DFT results

LaPd4ZnAl2 in R-3m, neutral La-on-Al antisite, 32-atom cell, from the pure elements / HSE06 (remark: doubtful: it includes the strain energy of another functional's geometry) / defect formation energy 1.12 eV
CsUZrTe₅ in Pmma, neutral zirconium vacancy (VZr), 32-site supercell, all Δμ = 0 relative to the elemental phases / SevenNet-0 (machine-learned potential) / defect formation energy 2.38 eV
Zr5BN4 in I4/m, neutral Zr vacancy (next to 1 B and 5 N), 30-atom cell, from the pure elements / LDA (remark: doubtful: it includes the strain energy of another functional's geometry) / defect formation energy 5.21 eV
Co₂AlGe in Fm3̄m, neutral germanium antisite on the aluminum site (GeAl), 32-site supercell, all Δμ = 0 relative to the elemental phases / PET-OMat-S (machine-learned potential) / defect formation energy 1.26 eV